Sn6Ge5Pb (P3m1) was studied in vdW-DF-cx (remark: doubtful: it includes the strain energy of another functional's geometry), where its E_f equals 0.14 eV atom⁻¹.
Within rev-vdW-DF2, Sn3Pb3Se2Te4 (Cm) is found to have a mean atomic volume of 31.7 Å^3/atom.